Q: What does PBEsol on HSE06 geometries give for Tc on Hf's site in monoclinic HfO2 (P21/c) (charge +1, spin 1, about C1 symmetry, nucleus: Hf with 7 O at 2.03 to 2.24 Å, 3.41 Å from the atom with the most spin) (remark: hardly checked against measurements for such a metal; the isotropic part lacks core polarization)?
A: The A_iso(¹⁷⁷Hf) is 9.74 MHz and the ¹⁷⁷Hf anisotropic hyperfine parameter b (A∥ = a + 2b) is 0.76 MHz.